DFT results

When calcium nickel palladium oxide (Ca₃Ni₃PdO₈) (R-3m) is calculated with r2SCAN+U, the phonon cutoff frequency is 598 cm-1, the highest longitudinal-optic mode frequency at the Brillouin zone centre is 593 cm-1, the arithmetic mean of the phonon frequencies is 336 cm-1, the Debye temp. (from avg. phonon frequency) is 644 K, the largest phonon band gap is 0 cm-1 and the ZPE is 62.4 meV atom⁻¹.